According to r2SCAN meta-GGA, the 237Np Mössbauer parameters of Li2SrNpBr8 (lithium strontium neptunium bromide) in No. 2 has a neptunium isomer shift referenced to NpAl2 of -1 mm/s. At the r2SCAN meta-GGA level, the 237Np Mössbauer parameters of SrCuNpSe4 (strontium copper neptunium selenide) in No. 11 shows a neptunium isomer shift referenced to NpAl2 of 19 mm/s.